First-principles data

Calculations on Pd6NiAg [P4/mmm, tetragonal] with PBEsol yield a softest optical mode frequency at q = 0 (negative if unstable) of 103.8 cm-1.

With MACE-MPA-0 (machine-learned potential), we obtain for AgP3O8 [C2/m] a softest optical mode frequency at q = 0 (negative if unstable) of -45.60 cm-1.

Calculations on SrNi3O4 [Pm-3n, cubic] with CHGNet 0.3.0 (machine-learned potential) yield a softest optical mode frequency at q = 0 (negative if unstable) of 121.9 cm-1.

With vdW-DF2, we obtain for ordered In0.5Ga0.5As [P3m1, trigonal] a softest optical mode frequency at q = 0 (negative if unstable) of 42.83 cm-1.